Calculated properties

With LAK + Boltzmann transport with a constant relaxation time, we obtain for hexagonal close-packed strontium (r²SCAN geometry) (remark: the same calculation in r2SCAN missed its lab check on Hall coefficients for a constant mean free path) an ordinary weak-field Hall coefficient at 295 K (negative if electron-like) (field along a) of 0.081 ×10⁻¹⁰ m³/C, an ordinary weak-field Hall coefficient at 295 K (negative if electron-like) (field along c) of 13.2 ×10⁻¹⁰ m³/C and an ordinary weak-field Hall coefficient at 295 K (negative if electron-like) (averaged over directions) of 4.45 ×10⁻¹⁰ m³/C.
With LAK + Boltzmann transport with a constant mean free path, we obtain for LaIrSi₃ in I4mm (r²SCAN geometry) (remark: the same calculation in r2SCAN missed its lab check) an ordinary weak-field Hall coefficient at 295 K (negative if electron-like) (field along a) of 1.27 ×10⁻¹⁰ m³/C, an ordinary weak-field Hall coefficient at 295 K (negative if electron-like) (field along c) of 2.44 ×10⁻¹⁰ m³/C and an ordinary weak-field Hall coefficient at 295 K (negative if electron-like) (averaged over directions) of 1.66 ×10⁻¹⁰ m³/C.
Calculations on LuAu2In in Fm-3m (r2SCAN structure) with r2SCAN + Boltzmann transport with a constant mean free path (remark: this method missed its lab check; the mean Hall coefficient's sign depends on the scattering that is assumed; the bands' parts of the mean Hall coefficient nearly cancel, so unequal scattering could change even its sign) yield an ordinary weak-field Hall coefficient at 295 K (negative if electron-like) of 0.958 ×10⁻¹⁰ m³/C.
Calculations on Ba4Bi3 in I-43d (r2SCAN structure) with r2SCAN with spin–orbit coupling + Boltzmann transport with a constant mean free path (remark: the same calculation in r2SCAN missed its lab check; without dispersion, so weakly bound layers or chains may lie too far apart) yield an ordinary weak-field Hall coefficient at 295 K (negative if electron-like) of 26.5 ×10⁻¹⁰ m³/C.
Calculations on LuCuSb₂ in P4/nmm (r²SCAN geometry) with HSE06 + Boltzmann transport with a constant mean free path (remark: the same calculation in r2SCAN missed its lab check; the mean Hall coefficient's sign depends on the scattering that is assumed; so anisotropic that a polycrystal's value can lie far from the mean) yield an ordinary weak-field Hall coefficient at 295 K (negative if electron-like) (field along a) of -0.740 ×10⁻¹⁰ m³/C, an ordinary weak-field Hall coefficient at 295 K (negative if electron-like) (field along c) of 1.83 ×10⁻¹⁰ m³/C and an ordinary weak-field Hall coefficient at 295 K (negative if electron-like) (averaged over directions) of 0.118 ×10⁻¹⁰ m³/C.
Calculations on AlB2-type lutetium diboride (r²SCAN geometry) with r2SCAN + Boltzmann transport with a constant mean free path (remark: this method missed its lab check; the bands' parts of the mean Hall coefficient nearly cancel, so unequal scattering could change even its sign) yield an ordinary weak-field Hall coefficient at 295 K (negative if electron-like) (field along a) of 0.414 ×10⁻¹⁰ m³/C, an ordinary weak-field Hall coefficient at 295 K (negative if electron-like) (field along c) of -0.593 ×10⁻¹⁰ m³/C and an ordinary weak-field Hall coefficient at 295 K (negative if electron-like) (averaged over directions) of 0.079 ×10⁻¹⁰ m³/C.
Calculations on Ta4N5 in I4/m (r2SCAN structure) with HSE06 + Boltzmann transport with a constant mean free path (remark: the same calculation in r2SCAN missed its lab check; so anisotropic that a polycrystal's value can lie far from the mean) yield an ordinary weak-field Hall coefficient at 295 K (negative if electron-like) (field along a) of -2.46 ×10⁻¹⁰ m³/C, an ordinary weak-field Hall coefficient at 295 K (negative if electron-like) (field along c) of -17.1 ×10⁻¹⁰ m³/C and an ordinary weak-field Hall coefficient at 295 K (negative if electron-like) (averaged over directions) of -7.33 ×10⁻¹⁰ m³/C.
Calculations on W₃Ni₂N in P4₁32 (r²SCAN geometry) with LAK + Boltzmann transport with a constant mean free path (remark: the same calculation in r2SCAN missed its lab check) yield an ordinary weak-field Hall coefficient at 295 K (negative if electron-like) of 3.23 ×10⁻¹⁰ m³/C.
With HSE06 + Boltzmann transport with a constant relaxation time, we obtain for antifluorite diiridium phosphide (r²SCAN geometry) (remark: the same calculation in r2SCAN missed its lab check on Hall coefficients for a constant mean free path; the lattice has imaginary phonons at 295 K in one or more functionals) an ordinary weak-field Hall coefficient at 295 K (negative if electron-like) of 1.64 ×10⁻¹⁰ m³/C.
Calculations on Heusler ScPd₂In in Fm3̄m (r²SCAN geometry) with r2SCAN with spin–orbit coupling + Boltzmann transport with a constant relaxation time (remark: the same calculation in r2SCAN missed its lab check on Hall coefficients for a constant mean free path; the lattice has imaginary phonons at 295 K in one or more functionals) yield an ordinary weak-field Hall coefficient at 295 K (negative if electron-like) of 0.280 ×10⁻¹⁰ m³/C.
With LAK + Boltzmann transport with a constant mean free path, we obtain for hcp ruthenium in P6₃/mmc (r²SCAN geometry) (remark: the same calculation in r2SCAN missed its lab check) an ordinary weak-field Hall coefficient at 295 K (negative if electron-like) (field along a) of 0.361 ×10⁻¹⁰ m³/C, an ordinary weak-field Hall coefficient at 295 K (negative if electron-like) (field along c) of 0.055 ×10⁻¹⁰ m³/C and an ordinary weak-field Hall coefficient at 295 K (negative if electron-like) (averaged over directions) of 0.259 ×10⁻¹⁰ m³/C.
With RPBE + Boltzmann transport with electron-phonon scattering, we obtain for Ti₂Cu in I4/mmm (remark: the same calculation in r2SCAN missed its lab check on Hall coefficients for a constant mean free path) an ordinary weak-field Hall coefficient at 295 K (negative if electron-like) (field along a) of 7.41 ×10⁻¹⁰ m³/C, an ordinary weak-field Hall coefficient at 295 K (negative if electron-like) (field along c) of 1.05 ×10⁻¹⁰ m³/C, an ordinary weak-field Hall coefficient at 295 K (negative if electron-like) (averaged over directions) of 5.29 ×10⁻¹⁰ m³/C and a phonon-limited Hall mobility at 295 K (from the means over directions) of 21 cm²/(V s).
Calculations on LaZn4 in Cmcm (r2SCAN structure, axes c < a < b) with r2SCAN + Boltzmann transport with a constant relaxation time (remark: this method missed its lab check on Hall coefficients for a constant mean free path) yield an ordinary weak-field Hall coefficient at 295 K (negative if electron-like) (field along a) of 2.96 ×10⁻¹⁰ m³/C, an ordinary weak-field Hall coefficient at 295 K (negative if electron-like) (field along b) of -3.11 ×10⁻¹⁰ m³/C, an ordinary weak-field Hall coefficient at 295 K (negative if electron-like) (field along c) of -2.12 ×10⁻¹⁰ m³/C and an ordinary weak-field Hall coefficient at 295 K (negative if electron-like) (averaged over directions) of -0.755 ×10⁻¹⁰ m³/C.
With r2SCAN with spin–orbit coupling + Boltzmann transport with a constant mean free path, we obtain for LaIr₃ in R3̄m (r²SCAN geometry) (remark: the same calculation in r2SCAN missed its lab check) an ordinary weak-field Hall coefficient at 295 K (negative if electron-like) (field along a) of 1.88 ×10⁻¹⁰ m³/C, an ordinary weak-field Hall coefficient at 295 K (negative if electron-like) (field along c) of -0.450 ×10⁻¹⁰ m³/C and an ordinary weak-field Hall coefficient at 295 K (negative if electron-like) (averaged over directions) of 1.10 ×10⁻¹⁰ m³/C.
With r2SCAN + Boltzmann transport with electron-phonon scattering, we obtain for Ni3InN in Pm-3m (remark: this method missed its lab check on Hall coefficients for a constant mean free path) an ordinary weak-field Hall coefficient at 295 K (negative if electron-like) of 9.03 ×10⁻¹⁰ m³/C and a phonon-limited Hall mobility at 295 K of 36 cm²/(V s).
Calculations on SrPt2As2 in P4/nmm (r2SCAN structure) with LAK + Boltzmann transport with a constant mean free path (remark: the same calculation in r2SCAN missed its lab check; so anisotropic that a polycrystal's value can lie far from the mean) yield an ordinary weak-field Hall coefficient at 295 K (negative if electron-like) (field along a) of 3.86 ×10⁻¹⁰ m³/C, an ordinary weak-field Hall coefficient at 295 K (negative if electron-like) (field along c) of -1.80 ×10⁻¹⁰ m³/C and an ordinary weak-field Hall coefficient at 295 K (negative if electron-like) (averaged over directions) of 1.97 ×10⁻¹⁰ m³/C.